[r2SCAN meta-GGA] PbPdCa (No. 189): states at Fermi level with spin-orbit coupling = 0.41 per eV per atom
[r2SCAN meta-GGA] MoFe2GaN (P4/mmm): volume = 11.9 Å³ per atom
[r²SCAN+rVV10] lead oxalate (No. 2): field gradient Vzz (Pb) = -12.3 ×10²¹ V/m², field gradient's asymmetry (Pb) = 0.72
[HSE06 hybrid DFT] CH₃KN₂O (No. 61): calculated least direct gap = 6.06 eV, calculated band gap with spin-orbit coupling = 6.06 eV